Computed values

We ran rev-vdW-DF2//r2SCAN+rVV10 on the reaction N-H* + MoCp2H2 → N-MoH(C5H5)2* + H2 (MoCp2H2 = bis(cyclopentadienyl)dihydridomolybdenum) on AlN(0001), with NH2 on three in four of the top Al atoms and NH3 on the rest (1.00 nm² cell) (remark: r2SCAN+rVV10 missed its lab check on barriers; a higher saddle may lie on the way; the polar slab has an unscreened field) and found that its E_a from the adsorbed state is 3.57 eV and its transition-state energy referenced to the reactants at infinite separation is 2.97 eV.
We ran HSE06 + transition-state theory with a kT/h prefactor on an O vacancy near the interface of amorphous HfO2 on amorphous In2O3 (0.3 Å into the amorphous In2O3 from interface 2, total charge +1, reaction: H in the O vacancy → the vacancy + H on a nearby anion) (remark: one path at one site in one model; not checked against measurements) and found that its log10 k_f (k_f in s⁻¹, ZPE-corrected) at 125 °C is -4.4 and its log10 k_f (k_f in s⁻¹, ZPE-corrected) at 400 °C is 2.9.
We ran r2SCAN on r2SCAN+rVV10 geometries on intact adsorbed benzotriazole on dehydrated amorphous SiO2 surface exposing strained silicon atoms and bearing 1.4 free OH groups per square nanometer (at a coverage of 0.69/nm²) (remark: one small patch, and a learned potential made the glass; the surface is metastable, as it has a lower form) and found that its vacuum level (VL) shift due to the adsorbate, referenced to the adsorbate-free surface is -1.68 eV.
We ran RPBE on the Hf solute–vacancy exchange jump into a neighboring Cu site of Cu [Fm-3m, no. 225] (hop length 2.53 Å, hop vector (0, 0.5, 0.5) in units of the lattice vectors a, b, c) (remark: not checked against measurements; may depend on the cell's size) and found that its activation barrier for the jump is 0.26 eV.
When the gas-phase reaction Zn(N(CH3)2)(C2H5) → Zn(N(CH3)2) + C2H5 is calculated with r2SCAN+rVV10//PBE0-D3(BJ) (remark: not checked against measurements), the enthalpy of reaction at 298 K is 264.4 kJ/mol.
When the reaction [CH3][N]1[Si]2[N]([CH3])[C]12[CH3]* → cyclo[C(CH3)(NCH3)N(CH3)Si]* on Ru(10-11) is calculated with optB88-vdW//rev-vdW-DF2 (remark: the same calculation in rev-vdW-DF2 missed its lab check; a bond is so stretched that an adsorbate may be little more than its pieces; further bonds break past the saddle), the activation energy (E_a) relative to the adsorbed reactant state is 0.18 eV.
We ran r2SCAN + T-matrix and Boltzmann transport on a substitutional Ca impurity at the Ga site in β-Ga2O3 [C2/m, no. 12] (octahedral Ga site, -1 charge state, free-carrier scattering neglected, defect concentration 1×10²⁰ cm⁻³) (remark: this method missed its lab check on dopants that give free carriers; the defect's scattering is probably a little low) and found that its average inverse relaxation time for phonon-defect scattering at 1.5 THz (force-constant change ΔK only) is 1.5 ns⁻¹, its average inverse relaxation time for phonon-defect scattering at 2 THz (force-constant change ΔK only) is 6.7 ns⁻¹, its average inverse relaxation time for phonon-defect scattering at 3 THz (force-constant change ΔK only) is 67 ns⁻¹, its average inverse relaxation time for phonon-defect scattering at 4 THz (force-constant change ΔK only) is 59 ns⁻¹ and its average inverse relaxation time for phonon-defect scattering at 6 THz (force-constant change ΔK only) is 48 ns⁻¹.
When the gas-phase dissociative electron attachment e⁻ + WOCl4(PMe3) → WCl4(PMe3)⁻ + O is calculated with B2GP-PLYP-D3(BJ)//ωB97X-D3(BJ) (remark: not checked against measurements), the 0 K thermochemical threshold energy is 3.91 eV.
When an O atom (neighbours Ga at 1.87 Å (which has 4 O), Ga at 1.88 Å (3 O), Zn at 2.08 Å (4 O), Zn at 2.23 Å (5 O); 3.48 Å from the defect) at an O vacancy holding one H (charge 0; as H on metal; the missing O was bonded to 3 Ga; nearest metals Ga at 1.7 Å, Ga at 2.2 Å, Ga at 2.4 Å, Ga at 3.1 Å and Zn at 3.5 Å) in amorphous Ga-Zn-O with Ga:Zn = 5:1 is calculated with HSE06 on r2SCAN geometries (remark: not checked against measurements; a learned potential made the glass; this form is never the stable one in HSE06), the A_iso(¹⁷O) is -101 MHz, the principal ¹⁷O hyperfine coupling constant of smallest magnitude is -89.0 MHz, the intermediate-magnitude principal value of the ¹⁷O hyperfine tensor is -89.0 MHz and the largest-magnitude principal component of the oxygen-17 hyperfine interaction is -123 MHz.
When the reaction [C5H7O2]* + Ru(C6H6)(chd) → [C5H7O2]Ru(C6H6)* + chd (Ru(C6H6)(chd) = (benzene)(1,3-cyclohexadiene)ruthenium) at a full inhibitor layer of acetylacetone (enol) (bound by Hacac → C5H7O2* + ½ H2; 3.4 per nm²), less one molecule per cell, on clean TiN(100) (1.78 nm² surface unit cell) is calculated with r2SCAN+rVV10 (remark: not checked against measurements), the ΔE_rxn (separated reactants → adsorbed products) is 0.95 eV.
We ran r2SCAN with semicore states on an O atom (bonded to 3 In and 1 Zn at 2.06 to 2.20 Å) in glassy InGaZnO4 (defect-free quenched configuration #3) (remark: such values missed their lab check; a learned potential made the glass) and found that its ¹⁷O quadrupolar coupling constant C_Q is 1.97 MHz.
When the aqueous conversion of [Ru(C2H5O7P2)(OH)(H2O)3]⁻ (octahedral, doublet, ligand bound by 2 phosphoryl O, protonated at alcohol O and phosphoryl O) to [Ru(C2H4O7P2)(H2O)4]⁻ (octahedral, doublet, ligand bound by 2 phosphoryl O, protonated at alcohol O) (balanced by liquid water; ligand, in any protonation state: 1-hydroxyethane-1,1-diphosphonate) is calculated with r2SCAN-D4/SMD//B3LYP-D4 with no outer waters (remark: not checked against measurements), the standard Gibbs energy change (ΔG°, 25 °C) is 11.8 kJ/mol.
We ran transition-state theory on rev-vdW-DF2 on r2SCAN+rVV10 geometries on one Ar atom on free-standing monolayer h-BN with a four-atom hole (one N and its three neighbours) whose 6 rim atoms are replaced by O (remark: not checked against measurements; rough, by a factor of ten or more; no tunnelling) and found that its per-pore rate of crossing the membrane barrier as log₁₀(r/s⁻¹), from the free gas at 25 °C and 1 bar is -17.4 and its per-pore rate of crossing the membrane barrier as log₁₀(r/s⁻¹), from the free gas at 400 °C and 1 bar is -4.4.
We ran r2SCAN with HSE06 band edges on the Cr interstitial in zinc-blende CdS (remark: a lower state may be missing; such peaks were too low in GaN) and found that its vertical emission energy for radiative hole capture by the +1 state is 0.62 eV.
When the gas-phase reaction [AlMe2(NEt2)]2 → 2 AlMe2(NEt2) is calculated with CCSD(T)//PBE0-D3(BJ) (remark: not checked against measurements), the dissociation enthalpy (T = 298 K) is 231.3 kJ/mol.
We ran rev-vdW-DF2 on cyclo[CH(SiH)CHCHCHCH]/MoSi2(10-11) (hexagonal, Si termination) (remark: this method missed its lab check) and found that its formation energy (gas-phase references: SiH4, CH4, H2) is 4.19 eV.
We ran RPBE on rescaled PBEsol geometries on the [001] step on the (110) surface of RuAl [Pm-3m, no. 221] (stepped (320) surface, 10.5 Å terraces separated by unreconstructed monolayer-high steps, edge termination favored by PBEsol at the middle of the chemical potential range, least coordinated site Al with 8 neighbors, 0.5 Al atoms per period above the bulk-plus-terrace count) (remark: the same calculation in r2SCAN+rVV10 missed its lab check; the unreconstructed terrace may be unstable against steps) and found that its step energy per repeat unit at the midpoint of the pure-element chemical potential limits is -256 meV, its formation energy per unit length of step edge (chemical potentials centered between the pure-element bounds) is -84.8 meV/Å, its ledge energy per edge period in equilibrium with a pure ruthenium reservoir is 59 meV and its ledge energy per edge period in equilibrium with a pure aluminum reservoir is -571 meV.
When Ta3B2 [P4/mbm, no. 127] is calculated with r2SCAN+rVV10//rev-vdW-DF2 (remark: not checked against measurements), the formation free energy at 200 °C including harmonic vibrational contributions is -0.741 eV/atom, the formation free energy at 300 °C including harmonic vibrational contributions is -0.736 eV/atom and the formation free energy at 400 °C including harmonic vibrational contributions is -0.732 eV/atom.
We ran ωB97M-V//PBE0-D3(BJ) on the gas-phase reaction Ga(iPr-amd)3 → Ga(iPr-amd)2 + iPr-amd (iPr-amd: N,N'-diisopropylacetamidinato) (remark: not checked against measurements) and found that its bond dissociation energy at 298 K (as an enthalpy) is 369.2 kJ/mol, its Gibbs free energy of reaction at 298 K and 1 bar is 294 kJ/mol, its Gibbs free energy of reaction at 500 K and 1 bar is 244 kJ/mol and its Gibbs free energy of reaction at 700 K and 1 bar is 194 kJ/mol.
We ran scalar-relativistic PBE0 on a neutral Sr atom interacting with a neutral W atom in vacuum (lowest electronic state found, relative to the separated-atom limit) (remark: not checked against measurements; lacks spin-orbit coupling, which matters here) and found that its interatomic potential at 1.1 Å is 144.4 eV, its interatomic potential at 1.2 Å is 93.29 eV, its interatomic potential at 1.3 Å is 61.08 eV, its interatomic potential at 1.4 Å is 39.93 eV, its interatomic potential at 1.5 Å is 25.66 eV and its interatomic potential at 1.6 Å is 16.37 eV.
When the reaction Ti(CH3NCH2)(N(CH3)2)* → Ti(N(CH3)2)* + CH3NCH2* on Al-terminated Al3Ti(110) is calculated with harmonic transition-state theory on RPBE//rev-vdW-DF2 (remark: the program warned about an electronic state), the base-10 logarithm of the forward reaction rate constant in s⁻¹ at 200 °C is -4.2, the base-10 logarithm of the forward reaction rate constant in s⁻¹ at 300 °C is -1.3, the base-10 logarithm of the forward reaction rate constant in s⁻¹ at 400 °C is 0.8 and the log10 of the reverse rate constant in s⁻¹ at 300 °C, per site at unit coverages is 11.3.
When gaseous IF (name: iodine monofluoride) is calculated with binary-encounter-Bethe (BEB) theory on Hartree-Fock orbitals with an ωB97M-V threshold (remark: not checked against measurements), the rate coefficient for ionization by electron impact (Maxwell–Boltzmann distribution, k_BT_e = 2 eV) is 2.2e-16 m³/s, the rate coefficient for ionization by electron impact (Maxwell–Boltzmann distribution, k_BT_e = 3 eV) is 1.7e-15 m³/s, the rate coefficient for ionization by electron impact (Maxwell–Boltzmann distribution, k_BT_e = 5 eV) is 9.9e-15 m³/s and the rate coefficient for ionization by electron impact (Maxwell–Boltzmann distribution, k_BT_e = 10 eV) is 4.6e-14 m³/s.
When the anti-phase boundary on the (112) plane in RuTi [Pm-3m, no. 221] (R = 1/2[11-1]) is calculated with LDA on r2SCAN geometries (remark: the same calculation in r2SCAN missed its lab check), the fault energy per unit area is 1393 mJ/m².
When the short-circuited CoSi2(111)/wz-Al0.67Sc0.33N(0001)/CoSi2(111) heterostructure with each electrode terminated by its Si plane (8 cation planes thick, ordered alloy with zigzag chains of the rarer cation, fluorite-type CoSi2 strained to fit the film, abrupt single-domain model, polarized from bottom to top, with one N moved from the film's outermost layer into the electrode at the bottom interface, one per 83 Å², neutral cell, planes counted from the interface that the polarization points away from) is calculated with r2SCAN+rVV10 (remark: not checked against measurements; an electrode reconstructed), the electronic density of states D(E_F) in cation layer 1 is 0.022 per eV per cation, the electronic density of states D(E_F) in cation layer 2 is 0.0015 per eV per cation, the electronic density of states D(E_F) in cation layer 3 is 0.00018 per eV per cation, the electronic density of states D(E_F) in cation layer 4 is 4.1e-05 per eV per cation, the electronic density of states D(E_F) in cation layer 5 is 0.00010 per eV per cation and the electronic density of states D(E_F) in cation layer 6 is 0.00088 per eV per cation.
When Ca5Pt2 [C2/c, no. 15] (r2SCAN-relaxed structure, b < c < a) is calculated with LAK + Boltzmann transport with a constant relaxation time (remark: the same calculation in r2SCAN missed its lab check on Hall coefficients for a constant mean free path), the low-field ordinary Hall constant at 295 K, averaged over field directions (positive if hole-like) is -3.32 ×10⁻¹⁰ m³/C.
When the reaction CH3CNCH3* → CH3NCCH2* + H* on Sc/Si-terminated ScSi(010) (axes c < a < b) is calculated with harmonic transition-state theory on optB88-vdW//rev-vdW-DF2 (remark: the same calculation in rev-vdW-DF2 missed its lab check on barriers), the log10 of the reverse rate constant in s⁻¹ at 300 °C, per site at unit coverages is 3.5.
When the O atom (of those within 4 Å) whose 1s level changes most at interstitial H (charge -1) in amorphous In-Zn oxide (In:Zn = 1:5) is calculated with HSE06 on r2SCAN geometries (remark: such values missed their lab check; a learned potential made the glass; most sites probably have a lower form), the mean absolute nuclear quadrupole coupling constant C_Q of oxygen-17 across 8 sites is 3.09 MHz, the min abs(C_Q) of ¹⁷O over 8 sites is 2.00 MHz, the unsigned ¹⁷O QCC (C_Q), max. over 8 sites is 5.74 MHz and the ¹⁷O NQCC (C_Q) magnitude scatter (1σ, N = 8 sites) is 1.21 MHz.
We ran optB86b-vdW on monolayer α-In2Se3 (tetrahedral side up) sliding over monolayer α-In2Se3 (tetrahedral side down) from the AbBcA BaCcB to the AbBcA CbAaC configuration (under -1% biaxial strain, stacking listed bottom to top, anions in uppercase) (remark: not checked against measurements; a layer's own planes slip at some shifts, so it may keep its form only by symmetry; sensitive to the choice of valence shells; a change to the β form may be easier than sliding) and found that its sliding energy barrier is 22.32 meV per unit cell and its area-normalized sliding barrier is 1.605 meV Å⁻².
We ran DD-r2SCAN on a substitutional Cu impurity at the Hf site in monoclinic HfO2 (total spin moment of 1 μB in the -2 charge state and 0 μB in the -3 charge state) (remark: such barriers missed their lab check, and real ones can be far lower) and found that its height of the crossing point above the initial-state minimum in the configuration coordinate diagram, electron capture at q = -2 is 0.05 eV and its non-radiative electron-capture barrier by Marcus theory, starting from charge state -2 is 0.05 eV.
We ran r2SCAN+rVV10 on the band of the antisymmetric C-H stretch of CH3 bonded to C (mixed with the antisymmetric C-H stretch of CH3 bonded to N; 8 modes per cell) at the reacting site after the step Hf(NEtMe)4 → Hf(NEtMe)3* + NEtMe* on clean Si(100)-p(2×2) with buckled dimers (1.2 nm² supercell) (remark: the product may have lower forms) and found that its mean length of the bonds involved in the stretch is 1.094 Å and its bond-parallel Cartesian force constant k_∥ between the two bonded atoms is 29.7 eV/Å².
When the reaction Ca* + F* + HCl(g) → CaCl* + HF(g) at a top Ca atom (originally bonded to 7 F) on CaF2 (111) surface (surface unit cell of 1.52 nm²) is calculated with ωB97M-V//r2SCAN+rVV10 (remark: not checked against measurements), the ligand-uptake reaction energy is -0.20 eV.
We ran optB88-vdW//rev-vdW-DF2 on dissociation of adsorbed H2 into 2 adsorbed H atoms on Ir(111) at a F precoverage of 13.6 nm⁻² (1.03 nm² surface supercell) (remark: the same calculation in rev-vdW-DF2 missed its lab check on clean surfaces' barriers; it binds differently on the clean surface; the clean surface's value is doubtful) and found that its coverage-induced shift of the transition-state energy from its clean-surface value, both relative to the gas phase is -0.47 eV.